DFT results

Task: estimate the r2SCAN result for CoNb2 (space group P-3m1) (-3% biaxial strain in the (0001) plane, other dimensions held).
Answer: density of states within about 0.2 eV of the Fermi level 0.726 states/eV per atom, spin polarisation near the Fermi level 33.73 % and largest spin moment on one atom 1.358 μB

Task: estimate the PBEsol result for Sr10N4SeS3 (space group P1) (-2% biaxial strain in the (010) plane).
Answer: hole mass (harmonic mean over directions) 1.668 m_e, energy relative to the unstrained cell 6.642 meV/atom and mean in-plane stress, positive in tension -2.204 GPa

Task: estimate the r2SCAN result for ordered W0.8Mo0.2N (space group P-6m2) (-1% biaxial strain in the (11-20) plane).
Answer: volume 10.1 Å³ per atom

Task: estimate the LDA result for Mg4O7Zn3 (space group R-3m) (-3% biaxial strain in the (0001) plane, other dimensions held).
Answer: hole mass (harmonic mean over directions) 1.134 m_e

Q: What does MS2 give for As2SbTe3 (space group P-3m1) (remark: doubtful: it includes the strain energy of another functional's geometry)?
A: The formation energy is 0.01 eV per atom.

Task: estimate the r2SCAN result for orthorhombic GeNi (-1.5% uniaxial strain along [001], other dimensions held).
Answer: calculated band gap 0.00 eV

Task: estimate the HSE06+D3(BJ) result for ordered VSe1.75S0.25 (space group P3m1) (spins alternating (0001) planes) (remark: doubtful: the run may have ended in a false, metastable or unconverged electronic or spin state).
Answer: density of states within about 0.4 eV of the Fermi level 0.243 states/eV per atom and spin polarisation near the Fermi level 5.73 %

Q: What does PBEsol+DMFT give for AlFe7 (space group Fm-3m) (on the lattice of Ni7Al)?
A: The largest lasting moment of a d shell in the paramagnet is 1.036 μB, the largest instantaneous moment of a d shell is 2.029 μB and the mass enhancement of the quasiparticles is 2.521.

Q: What does HSE06+D3(BJ) give for C6H14P4O4Te2 (space group P-1) (+2.4% biaxial strain in the (001) plane, other dimensions held)?
A: The calculated band gap is 1.21 eV.

Q: What does r2SCAN give for O10SSeSn2 (space group C2) (at 3 GPa)?
A: The volume is 13.2 Å³ per atom.

Task: estimate the RPA@r2SCAN result for Al2MgO6Sn (space group P-3m1).
Answer: formation energy -2.71 eV per atom

Task: estimate the r2SCAN result for BIrO3 (space group R-3c).
Answer: electron effective mass 2.10 electron masses

Task: estimate the r2SCAN+SOC result for AuNb6Pd3 (space group Amm2).
Answer: volume 17.0 Å³ per atom

Q: What does MACE-MPA-0 (machine-learned potential) give for BiLu4S4Sb (space group P4/mmm) (remark: doubtful: it relaxed to a cell whose proportions differ from the given one's by over 8%; without LO-TO splitting)?
A: The highest zone-center phonon is 298 cm⁻¹.

Task: estimate the optB88-vdW result for FeLuSi (space group P4/nmm) (remark: doubtful: it includes the strain energy of another functional's geometry).
Answer: formation energy -0.62 eV per atom

Q: What does HSE06 give for HgZn4S3Se2 (space group Imm2)?
A: The volume is 22.3 Å³ per atom.